rVV10 predicts that monoclinic C₂H₉N₄Se₄P (#9) has an electron band mass of 1.28 m_0. DFT (r2SCAN) predicts that wurtzite BeTe has an electron band mass of 0.35 m_0. r2SCAN+D3(BJ) predicts that As2S2Se (R3m) (+1% biaxial strain in the (0001) plane, other dimensions held) has an electron band mass of 0.20 m_0. r2SCAN+rVV10 predicts that orthorhombic Cl₂Ti (#42) (under biaxial strain of -0.5% in the (010) plane) (remark: doubtful) has an electron band mass of 1.11 m_0. mTASK predicts that monoclinic P₃SbSi₂Zn₂ (#5) (remark: doubtful) has an electron band mass of 0.41 m_0. mBJ predicts that monoclinic GeO₈Pb₂Zn₂ (#12) (constrained to the Zn₂Sn₂GeO₈ lattice) has an electron band mass of 0.37 m_0. optB88-vdW gives monoclinic H₁₄O₅Si₆ (#5) (at 3 gigapascals) an electron band mass of 1.02 m_0. DFT-PBEsol predicts that ScGa2AlN4 (Pm) (+4.5% shear strain between [100] and [010]) has an electron band mass of 0.28 m_0. DFT (r2SCAN) predicts that tetragonal Al₄Ga₂P₃Sb₃ (#115) (P4̄m2 chemical order, 22% hetero-pairs) has an electron band mass of 0.18 m_0. DFT (r2SCAN) predicts that CaIrO3-type MgO₃Si (under uniaxial strain of +1.2% in the [100] direction) has an electron band mass of 0.39 m_0. DFT (r2SCAN) predicts that antiferroelectric O₃PbZr (under biaxial strain of +1% in the (001) plane) has an electron band mass of 0.38 m_0. DFT (r2SCAN) gives O₂Ti(B) (under uniaxial strain of +0.5% in the [100] direction) an electron band mass of 2.13 m_0. When unstrained TiO2 (anatase, I41/amd) is measured, the electron mass is 1 m_e (approximate). DFT-PBEsol predicts that Pb4SnS4Te (I4mm) (+1% uniaxial strain along [100]) has an electron band mass of 0.17 m_0. rev-vdW-DF2 gives ZrMo2O8 (P-3m1) (at 1.5 GPa) (remark: doubtful) an electron band mass of 0.86 m_0. HSE06+D3 gives triclinic Ga₂O₁₁Si₄ (#2) an electron band mass of 0.50 m_0. SOGGA11 gives ZnHgSi2P4 (I-4) (remark: doubtful) an electron band mass of 0.32 m_0.